| compound | system | method | remark | ferroelectric switching barrier [meV per 8-atom cell] |
|---|---|---|---|---|
| NbOI2 monolayer (NbOI2 structure type) | at +4% strain along the halogen-bridged axis with the other axis held, uniform polarization reversal at fixed lattice | r²SCAN | not checked against measurements | 21.77 |
| monolayer of NbOI2-type NbOClBr (Cl and Br on alternate bridges, with the metals paired across Cl) | uniform polarization reversal at fixed lattice | DFT-LDA | not checked against measurements | 0.51 |
| monolayer of TiOCl2 isostructural with NbOI2 | uniform polarization reversal at fixed lattice | DFT-LDA | not checked against measurements | 55.46 |